First-principles data

Within transition-state theory on rev-vdW-DF2//r2SCAN+rVV10, (2,4-dimethylpentadienyl)(ethylcyclopentadienyl)ruthenium adsorbed on a full inhibitor layer of 3-hexyne (bound by hexyne → C6H9* + ½ H2; 2.7 per nm²), less one molecule per cell, on Cu(111) (clean surface) (1.48 nm² surface unit cell, gas-phase pressure of 10 Pa) (remark: not checked against measurements; with estimated vibrations) is found to have a log10 of the equilibrium site occupancy (fraction of sites) by the intact molecule at 250 °C, neglecting reactions of -8.0.
Within transition-state theory on rev-vdW-DF2//r2SCAN+rVV10, tricarbonyl(trimethylenemethane)ruthenium adsorbed on a full inhibitor layer of benzoic acid (bound by PhCOOH + OH* → C7H5O2* + H2O; 3.4 per nm²), less one molecule per cell, on amorphous SiO2 with 4.1 OH per 100 Å² of surface (1.45 nm² surface unit cell, gas-phase pressure of 10 Pa) (remark: not checked against measurements; one patch of a glass that a learned potential made; the slab has a lower form; with estimated vibrations) is found to have a log10 of the equilibrium site occupancy (fraction of sites) by the intact molecule at 250 °C, neglecting reactions of -7.2.
MoCl5 adsorbed on a full inhibitor layer of acetic acid (bound by AcOH + OH* → C2H3O2* + H2O; 4.1 per nm²), less one molecule per cell, on amorphous MoO3 with 4.1 OH/nm² (model of the native oxide on Mo) (1.46 nm² surface unit cell, gas-phase pressure of 10 Pa) was studied in transition-state theory on r2SCAN+rVV10 (remark: not checked against measurements; a structure isn't fully relaxed; one patch of a glass that a learned potential made; the reference layer relaxed to a lower form; with estimated vibrations), where its log10 of the equilibrium site occupancy (fraction of sites) by the intact molecule at 400 °C, neglecting reactions equals -7.0.
Bis(ethylcyclopentadienyl)ruthenium adsorbed on a full inhibitor layer of diethyl sulfide (bound by Et2S → C2H5S* + C2H5*; 2.2 per nm²), less one molecule per cell, on bare TiN(100) (1.78 nm² cell, gas at 10 Pa) was studied in transition-state theory on optB88-vdW//r2SCAN+rVV10 (remark: not checked against measurements; with estimated vibrations), where its log10 of the equilibrium site occupancy (fraction of sites) by the intact molecule at 250 °C, neglecting reactions equals -2.3.
Tricarbonyl(trimethylenemethane)ruthenium adsorbed on a full inhibitor layer of (dimethylamino)trimethylsilane (bound by SiMe3(NMe2) + H* → SiC3H9* + C2H7N; 2.8 per nm²) on OH-terminated wz-CoO(0001), 5.7 bridge-bonded OH per nm², a model for cobalt's native oxide (1.40 nm² surface unit cell, gas-phase pressure of 10 Pa) was studied in transition-state theory on optB88-vdW//r2SCAN+rVV10 (remark: not checked against measurements; this method nearly closes the oxide's gap; with estimated vibrations), where its log10 of the equilibrium site occupancy (fraction of sites) by the intact molecule at 250 °C, neglecting reactions equals -9.6.
Within transition-state theory on optB88-vdW//r2SCAN+rVV10, MoO2Cl2 adsorbed on a full inhibitor layer of (dimethylamino)trimethylsilane (bound by SiMe3(NMe2) + F* → C2H6N* + SiC3H9F; 2.5 per nm²) on non-crystalline HfO2 with an areal fluorine density of 6.7 atoms nm⁻² (1.19 nm² surface unit cell, gas-phase pressure of 10 Pa) (remark: not checked against measurements; one patch of a glass that a learned potential made; the slab has a lower form; with estimated vibrations) is found to have a log10 of the equilibrium site occupancy (fraction of sites) by the intact molecule at 400 °C, neglecting reactions of -5.4.
Within transition-state theory on r2SCAN+rVV10, dicarbonyl(methylcyclopentadienyl)(nitrosyl)molybdenum adsorbed on a full inhibitor layer of butanethiol (bound by BuSH → C4H9S* + ½ H2; 6.1 per nm²) on W(110) (clean surface) (1.48 nm² surface unit cell, gas-phase pressure of 10 Pa) (remark: not checked against measurements; with estimated vibrations) is found to have a log10 of the equilibrium site occupancy (fraction of sites) by the intact molecule at 250 °C, neglecting reactions of -10.7.
Bis(ethylcyclopentadienyl)ruthenium adsorbed on a full inhibitor layer of CF3C2H4SH (bound by CF3C2H4SH → C3H4SF3* + ½ H2; 5.7 per nm²) on bare Ru(0001) (1.57 nm² cell, gas at 10 Pa) was studied in transition-state theory on optB88-vdW//r2SCAN+rVV10 (remark: not checked against measurements; with estimated vibrations), where its log10 of the equilibrium site occupancy (fraction of sites) by the intact molecule at 250 °C, neglecting reactions equals -8.0.
Within transition-state theory on r2SCAN+rVV10, HfCl4 adsorbed on a full inhibitor layer of butanethiol (bound by BuSH + NH2* → C4H9S* + NH3; 3.4 per nm²) on (2×1)-reconstructed Si(100) with each dimer capped by one NH2 and one H (NH2 groups all on the same side of the row) (1.18 nm² surface unit cell, gas-phase pressure of 10 Pa) (remark: not checked against measurements; with estimated vibrations) is found to have a log10 of the equilibrium site occupancy (fraction of sites) by the intact molecule at 250 °C, neglecting reactions of -4.9.
Within transition-state theory on rev-vdW-DF2//r2SCAN+rVV10, MoCl5 adsorbed on a full inhibitor layer of (dimethylamino)trimethylsilane (bound by SiMe3(NMe2) → SiC5H14N* + H*; 2.7 per nm²) on bare CoSi2(111), ending in a Si-Co-Si trilayer (1.10 nm² cell, gas at 10 Pa) (remark: not checked against measurements; the adsorbed precursor is ionized, so this holds only at about one per cell; with estimated vibrations) is found to have a log10 of the equilibrium site occupancy (fraction of sites) by the intact molecule at 400 °C, neglecting reactions of -6.2.
MoCl5 adsorbed on a full inhibitor layer of aniline (bound by aniline → aniline*; 0.9 per nm²) on non-crystalline Al2O3 with an areal fluorine density of 7.2 atoms nm⁻² (1.11 nm² surface unit cell, gas-phase pressure of 10 Pa) was studied in transition-state theory on rev-vdW-DF2//r2SCAN+rVV10 (remark: not checked against measurements; one patch of a glass that a learned potential made; the slab has a lower form; with estimated vibrations), where its log10 of the equilibrium site occupancy (fraction of sites) by the intact molecule at 400 °C, neglecting reactions equals -9.2.